We ran r2SCAN+SOC on Ti2VPt (P4/mmm, #123) and found that its density of states within about 0.2 eV of the Fermi energy is 0.878 states/eV per atom and its average Fermi velocity is 3.537 10⁵ m/s.

We ran PBEsol on NbCd2 (P6/mmm, #191) (remark: without LO-TO splitting) and found that its ω_max(Γ) is 191 cm-1.

When BaSrMgB2S6 (Cm, #8) ((100)-plane biaxial strain: -2%) is calculated with TASK, the calculated band gap Eg is 2.69 eV.

When NbSiSb (P4/nmm, #129) is calculated with PBEsol, the elastic constant C33 is 276.6 GPa, the elastic constant C44 is 114.8 GPa, the isotropic Poisson ratio (VRH) is 0.202, the vL (polycrystal) is 6.246 km s⁻¹, the transverse acoustic velocity vT in polycrystalline form is 3.816 km s⁻¹ and the elastic-constant Debye temperature TD is 479.7 K.

When TlMgInI2Br4 (C2, #5) (with the lattice vectors of TlCdInI2Br4) is calculated with HSE06, the calculated band gap Eg is 3.23 eV.

When InAl2Sb3 (Imm2) is calculated with PET-OMAD-S (machine-learned potential) (remark: without LO-TO splitting), the ω_max(Γ) is 304 cm-1.

When RbBa2TaO5 (Immm) is calculated with r2SCAN+D3(BJ)-ATM (remark: doubtful: it includes the strain energy of another functional's geometry), the E_f is -2.96 eV per atom.

When ordered PdAl1.75In0.25 (P-43m, #215) is calculated with TPSS (remark: doubtful: it includes the strain energy of another functional's geometry), the formation energy referenced to the Fm-3m phases of PdAl2 and PdIn2 is 22.34 meV per atom.

We ran PET-MAD-S 1.6 (machine-learned potential) on Sr2PbSiCl2 (C2/c) and found that its elastic-constant Debye temperature TD is 175.7 K.

We ran PBEsol on CaSnN2 (P4/nmm) and found that its mean atomic volume is 15.6 Å³ per atom.

We ran r²SCAN on MgZnSSe (R3m, #160) ((10-10)-plane biaxial strain: +3%) and found that its strain perpendicular to the (10-10) plane is -2.555 %.

When InAl3N3P (Pm, #6) is calculated with r2SCANh, the calculated lowest direct bandgap is 0.796 eV.

When Na2SiSeO6 (R3, #146) ((11-20)-plane biaxial strain: +2.25%) is calculated with HSE06, the mean atomic volume is 10.9 Å³ per atom.

We ran r²SCAN on TaNbTi (Imma, #74) and found that its E_f is 0.14 eV per atom.

When GeSi2 (Imma, #74) (+0.5% axial strain in the [010] direction) is calculated with GFN1-xTB (tight binding), the E(ε) − E(0) is 0.200 meV per atom and the uniaxial stress σ (positive in tension) is 0.568 GPa.

We ran r²SCAN on Ti3Ru2In3 (P-62m, #189) and found that its mean atomic volume is 17.6 Å³ per atom.